DFT results

Q: What does r2SCAN on r2SCAN+rVV10 geometries give for the reaction Si-O + H2S → Si-SH + H-O of one molecule with one Si-O bond in Si22C22O33H66 model of organosilicate glass (SiCOH) with a methyl-to-silicon ratio of 1 (site selected for a low-energy activated complex, Si–O distance 1.64 Å, first shell of 3 O and 1 C for the attacked Si and 2 Si for the leaving O, Si–O–Si = 127°) (remark: not checked against measurements; the glass is a bond-switching model)?
A: The reactant complex energy with respect to the isolated molecule and the empty glass is -0.18 eV.

Q: What does r2SCAN on r2SCAN+rVV10 geometries give for the reaction Hf-O + H2 → Hf-H + H-O of one molecule with one Hf-O bond in amorphous phase of Hf2Si2O5N2 (attack on Hf (linked to 4 O, 2 N) with O leaving (linked to 1 Si, 2 Hf, at 97° and 100° to the breaking bond), for one representative linkage of 2.11 Å) (remark: not checked against measurements; a learned potential made the glass; other bonds change too; the search is unsure in glasses with a metal)?
A: The reactant complex energy with respect to the isolated molecule and the empty glass is 0.44 eV.

Q: What does PBE0-D3(BJ) on r2SCAN+rVV10 geometries give for the reaction C=C + HBr → C(Br)-CH of one molecule with one C=C bond in a-C:H with 36 at.% H (modeled as C96H54) (at a typical 1.32 Å C=C bond, attacked C bonded to 3 C, the other C bonded to 3 C at 116° and 126° to the bond) (remark: not checked against measurements; the glass is a bond-switching model)?
A: The reactant complex energy with respect to the isolated molecule and the empty glass is -0.41 eV.

Q: What does r2SCAN+rVV10 give for the reaction Si-O + H2 → Si-H + H-O of one molecule with one Si-O bond in amorphous phase of Al2SiO5 (for one 1.57 Å Si–O bond chosen for a low-energy transition state, attacked Si bonded to 4 O, leaving O bonded to 1 Si and 1 Al with a bond angle of 121°) (remark: not checked against measurements; a learned potential made the glass; the search is unsure in glasses with a metal)?
A: The reactant complex energy with respect to the isolated molecule and the empty glass is 0.11 eV.